Computed values

r2SCAN meta-GGA gives the (100) surface of Hf2B3 [Cmcm] (5.2 Å film) a surface energy per unit area of 3.63 J/m^2.
DFT (PBEsol) gives an In substitutional on Sn (InSn) in Zr6AuSn [Pm-3, cubic] (substitution level 1/4) an energy of substitution of 0.64 eV.
optPBE-vdW gives La3BiO [R-3m, rhombohedral] an electronic density of states near the Fermi level (within about 0.4 eV) of 1.122 states/eV per atom.
MACE-MPA-0 (machine-learned potential) gives a Co substitutional on Ni (CoNi) in ZrNi4In [F-43m, cubic] (substitution level 1/16) an energy of substitution of 0.36 eV.
r2SCAN meta-GGA gives a Hf substitutional on Zr (HfZr) (site 2 of 2) in CaZr3N4 [P6_3/mmc, hexagonal] (substitution level 1/18) an electronic density of states near the Fermi level (within about 0.4 eV) of 0.242 states/eV per atom.
r²SCAN+rVV10 predicts that a C substitutional on O (CO) in La2BiO2 [I4/mmm, tetragonal] (substitution level 1/10) has an electronic density of states near the Fermi level (within about 0.4 eV) of 0.302 states/eV per atom.
HSE06 hybrid DFT gives a neutral Sc vacancy (next to 1 Sb and 5 Te) in Sc4SbTe3 [Cmmm] (32-atom cell) an electronic density of states near the Fermi level (within about 0.4 eV) of 0.469 states/eV per atom.
HSE06 hybrid DFT predicts that the Ti3MoCo2 (101) surface [P4/mmm, tetragonal] (11.4 Å thick film) (remark: doubtful: it includes the strain energy of another functional's geometry) has a surface energy per unit area of 2.66 J/m^2.
EAM (force field) gives PtAg2Cu3 [R3m] a polycrystalline shear modulus in the Voigt-Reuss-Hill approximation of 38.90 GPa, an E_VRH of 106.4 GPa, a C11 of 199.1 GPa, a C12 of 121.7 GPa, a C13 of 89.09 GPa and a C33 of 211.4 GPa.
DFT (PBEsol) gives the AgCu3Au4Sn4 (010) surface [C2/m, monoclinic] (13.1 Å thick film) (remark: doubtful: the k-mesh, or the interpolation on it, may be too coarse) an electronic density of states near the Fermi level (within about 0.2 eV) of 0.436 states/eV per atom.
r²SCAN+rVV10 predicts that WMoS2Te2 [Pm, monoclinic] has an a of 5.768 Å, a lattice parameter b of 3.348 Å and a unit cell dimension c of 13.70 Å.
HSE06 hybrid DFT gives CsBr2 [C2/m, monoclinic] a theoretical VBM–CBM gap of 3.10 eV.
HSE06 hybrid DFT gives the SrCaCr2O8 (100) surface [I-4m2, tetragonal] (3.7 Å thick film) a theoretical direct gap Eg,dir of 4.647 eV.
PBEsol+DMFT gives MoFe2Pt3 [P4/mmm] a theoretical VBM–CBM gap of 0.00 eV.
PET-OMat-S (machine-learned potential) gives Fe13Sn3 [Pm-3m, cubic] a νH of 0.317.
r2SCAN meta-GGA gives Ca substituting for Ti in karrooite (MgTi2O5) [Cmcm] (1 in 12) a net spin magnetisation per cell of 0.000 Bohr magnetons and a maximum local spin moment of 0.424 Bohr magnetons.
r2SCAN meta-GGA gives a Zn substitutional on Co (ZnCo) in SrCo2Al9 [P6/mmm, hexagonal] (substitution level 1/4) an energy of substitution of 2.90 eV.
HISS predicts that a Mn substitutional on Ag (MnAg) in AgCuFe2O4 [P-6m2, hexagonal] (substitution level 1/4) has a theoretical widest band gap in the vicinity of the Fermi level of 1.325 eV, a theoretical HOMO-LUMO energy gap ΔEHL of 0.440 eV, a net spin magnetisation per cell of 44 Bohr magnetons and a maximum local spin moment of 4.233 Bohr magnetons.
DFT (PBEsol) gives a neutral native Sb interstitial (Sb(i)) in ordered GaAs0.8Sb0.2 [I-4, tetragonal] (calculated in a cell of 40 atoms) a theoretical HOMO-LUMO energy gap ΔEHL of 0.000 eV.
r2SCAN meta-GGA gives neutral Ti on the vanadium site (Ti(V)) in SrTiVO5 [C2/c, monoclinic] (calculated in a cell of 32 atoms) an electronic density of states near the Fermi level (within about 0.4 eV) of 0.165 states/eV per atom, a spin polarization near EF of 85.79 % and a net spin magnetisation per cell of 3 Bohr magnetons.
r2SCAN meta-GGA gives a sheet of VOF3 [P21/c] (1 layer) a CBM depth below vacuum of 6.37 eV.
DFT (PBEsol) predicts that RuSn2 [I4/mcm] has an electronic density of states near the Fermi level (within about 0.2 eV) of 0.685 states/eV per atom.
WC gives the (110) surface of HgSnBi2 [Fm-3m] (13.5 Å film) (remark: doubtful: it includes the strain energy of another functional's geometry) a surface energy per unit area of 0.41 J/m^2.
PET-OMat-S (machine-learned potential) gives the (001) surface of Hf4TaN4 [I4/m] (9.1 Å film) a surface energy per unit area of 1.31 J/m^2.